Computed values

Crystal  Symmetry  System  Method  Result
MnP-type palladium monosilicide(100) surface  Pnma  11.1 Å film  GGA-PBEsol  DOS within ~0.2 eV of E_F 0.372 states/eV per atom
C40 tantalum digermanide(0001) surface  -  9.0 Å film  GGA-PBEsol  DOS within ~0.2 eV of E_F 0.800 states/eV per atom
TaWMo(010) surface  Fmm2  6.9 Å film  GGA-PBE  DOS within ~0.2 eV of E_F 0.983 states/eV per atom
B20 PtAl  P213  (001) surface, 4.9 Å film  r²SCAN  DOS within ~0.2 eV of E_F 0.367 states/eV per atom
TaW2  Fmmm  (001) surface, 13.6 Å film  r²SCAN  DOS within ~0.2 eV of E_F 0.603 states/eV per atom
Al2Cu(001) surface  Immm  4.1 Å film  GGA-PBEsol  DOS within ~0.2 eV of E_F 0.389 states/eV per atom
β-ZrSi  Cmcm  (010) surface, 9.9 Å film  GGA-PBE  DOS within ~0.2 eV of E_F 0.915 states/eV per atom
Fe3Co2Ni  Cmmm  -  RPBE  DOS within ~0.2 eV of E_F 0.929 states/eV per atom; spin polarization ratio near the Fermi energy -68.94 %; highest spin moment of any atom 2.826 Bohr magnetons
TiCoSi(10-10) surface  P-62m  20.6 Å film  LDA  DOS within ~0.2 eV of E_F 0.864 states/eV per atom
TaMoN2  P-3m1  -  GGA-PBEsol  DOS within ~0.2 eV of E_F 0.393 states/eV per atom; average v_F 6.184 10⁵ m/s; polycrystalline shear modulus in the Voigt-Reuss-Hill approximation 228.5 GPa; Hill Young's modulus E_H 567.0 GPa; elastic stiffness coefficient c11 578.8 GPa; elastic stiffness coefficient c12 238.9 GPa
Ta2ReRu  Fm-3m  -  GGA-PBEsol  DOS within ~0.2 eV of E_F 0.672 states/eV per atom; average v_F 4.467 10⁵ m/s
CaCo2As2(100) surface  I4/mmm  6.0 Å film  GGA-PBE  DOS within ~0.2 eV of E_F 0.820 states/eV per atom; highest spin moment of any atom 0.000 Bohr magnetons
Pt2GeSi(010) surface  Pmc2_1  12.2 Å film  GGA-PBE  DOS within ~0.2 eV of E_F 0.479 states/eV per atom
3R-TaS2  R3m  sheet, 4 layers  rev-vdW-DF2  DOS within ~0.2 eV of E_F 0.780 states/eV per atom
TiTaSi2  P-6m2  -  MS2  DOS within ~0.2 eV of E_F 0.386 states/eV per atom; average v_F 7.038 10⁵ m/s
ZrTiSi2(100) surface  P2_1/m  10.3 Å film  GGA-PBEsol  DOS within ~0.2 eV of E_F 0.576 states/eV per atom